Simulation summary

Si diffusion along the Σ7 (321)[-111] symmetric tilt grain boundary in bcc W
functional: RPBE
remark: the same calculation in r2SCAN missed its lab check
vacancy-mediated migration barrier of substitutional Si on W sites along [-111], as an Si–vacancy pair: 1.87 eV
vacancy-mediated migration barrier of substitutional Si on W sites along [1-45], as an Si–vacancy pair: 2.84 eV
activation energy for migration of the Si interstitial or interstitialcy along [-111]: 0.36 eV
activation energy for migration of the Si interstitial or interstitialcy along [1-45]: 3.93 eV